First-principles data

Task: estimate the rVV10 result for Ga3InTe3S (P3m1, no. 156).
Answer: lowest optical phonon at the zone centre (negative if imaginary) 17.31 cm⁻¹

Q: What does r²SCAN give for La3ZnN (P4/mmm)?
A: The energy of formation is -0.75 eV/atom.

Q: What does PET-OMat-S (machine-learned potential) give for VTi4TaC3 (P3m1, no. 156) (remark: without LO-TO splitting)?
A: The top optical phonon is 643 cm-1.

Task: estimate the PBEsol result for Al2Sr (I41/amd, no. 141).
Answer: resistivity times mean free path, ρλ (along c) 23.33 10⁻¹⁶ Ω m²

Task: estimate the r²SCAN+D3(BJ) result for Pt3TeS5 (Cm, no. 8).
Answer: density of states within about 0.4 eV of the Fermi level 0.151 states/eV per atom

Task: estimate the HSE06 result for GaPtCa2O6 (R-3, no. 148) (8 GPa) (remark: without LO-TO splitting).
Answer: top optical phonon 812 cm-1

Q: What does r²SCAN-L give for Sn3Se4Te2 (P-3m1) (+1.6% uniaxial strain along [11-20], other dimensions held)?
A: The density of states within about 0.2 eV of the Fermi level is 0.140 states/eV per atom.

Task: estimate the r²SCAN result for PdWTiHf (P4mm, no. 99) (constrained to the HfTiNbPd lattice).
Answer: density of states within about 0.2 eV of the Fermi level 0.672 states/eV per atom, mean Fermi velocity 4.128 10⁵ m/s, Drude plasma energy (mean over directions) 4.561 eV, Drude plasma energy (in the basal plane) 5.013 eV, Drude plasma energy (along c) 3.482 eV and resistivity times mean free path, ρλ (mean over directions) 11.65 10⁻¹⁶ Ω m²

Q: What does HSE03 give for NbS (I41md)?
A: The calculated band gap is 0.00 eV.

Q: What does EAM (force field) give for Cu3Ti2 (C2/m, no. 12) (constrained to the Ti2Pd3 lattice)?
A: The lowest optical phonon at the zone centre (negative if imaginary) is 102.5 cm⁻¹.

Q: What does PBEsol give for IrTiCa (P4/nmm, no. 129)?
A: The phonon-limited resistivity at 300 K is 72.5 μΩ cm.

Q: What does PBEsol+DMFT give for Nb2TaCN2 (Cm, no. 8)?
A: The largest lasting moment of a d shell in the paramagnet is 0.088 μB, the largest instantaneous moment of a d shell is 1.606 μB and the mass enhancement of the quasiparticles is 1.062.

Q: What does r²SCAN give for Zr2Pt2GaBi (I-42d) (remark: without LO-TO splitting)?
A: The top optical phonon is 228 cm-1.

Task: estimate the HSE06 result for PtCu2Ir2 (C2/m, no. 12).
Answer: volume 13.6 Å³/atom

Task: estimate the r²SCAN+D3(BJ)-ATM result for Hf2Lu2O7 (C2/m, no. 12).
Answer: volume 15.5 Å³/atom

Task: estimate the r²SCAN+SOC result for Zn2Ag3Ta (P4/mmm, no. 123).
Answer: volume 16.1 Å³/atom